{"compound": "YScTa2O8", "space_group": "P2, No. 3", "system": "(001) biaxial strain, ε = -0.8%", "method": "GGA-PBE", "remark": "doubtful", "average electron effective mass [m_0]": 1.70}
{"compound": "ordered W0.5Mo0.5S2", "space_group": "P-6m2, No. 187", "system": "under uniaxial strain of -1% in the [11-20] direction", "method": "PBE+D3(BJ)", "remark": "without LO-TO splitting", "top zone-centre optical mode [cm^-1]": 469}